DFT results

We ran r2SCAN+rVV10 on atomic hydrogen on an amorphous InGaZnO4 surface with 6.9 OH groups per nm² (0.86 adsorbates per nm²) (remark: a self-trapped state could be lower; the gap nearly closes, so it's sensitive to the cell and method; one small patch, and a learned potential made the glass; the surface is metastable, as it has a lower form; a bond of the surface opens) and found that its shortest bond from adsorbate H to surface O is 0.96 Å.
We ran r2SCAN+rVV10 on adsorbed CF3COOH on hydroxylated alpha-Al2O3(0001), 15.3 bridging OH/nm² (molecular adsorbate, areal density 0.73 nm⁻²) (remark: partly dissociated, with a bond stretched by over 18%) and found that its shortest bond from adsorbate H to surface O is 1.22 Å, its shortest hydrogen bond (O-H···O, from the adsorbate's H to the acceptor) is 1.22 Å, its largest change in O-H bond length on adsorption is 0.219 Å, its largest change in C-O bond length on adsorption is -0.057 Å and its largest change in C-F bond length on adsorption is 0.006 Å.
When atomic H adsorbed on bare IrO2(110) (coverage 0.83 per nm²) is calculated with rev-vdW-DF2 (remark: the thin slab distorts), the shortest bond from adsorbate H to surface O is 0.98 Å.
When a single hydrogen atom adsorbed on the clean α-MoO3(010) surface (0.77 adsorbates per nm²) is calculated with r2SCAN+rVV10, the shortest bond from adsorbate H to surface O is 0.97 Å.
We ran r2SCAN+rVV10 on HCl adsorbed on GaN(10-10), with one OH on each top Ga and one H on each top N (coverage 1.01 per nm², reacted: split into Cl (unbound) and H (on O), 1 Cl-H bond opened) and found that its shortest bond from adsorbate H to surface O is 1.03 Å and its shortest hydrogen bond (O-H···Cl, from the surface's H to the acceptor) is 1.84 Å.
When atomic H adsorbed on bare RuO2(110) (coverage 0.85 per nm²) is calculated with RPBE (remark: the slab's magnetism is unchecked), the shortest bond from adsorbate H to surface O is 0.97 Å.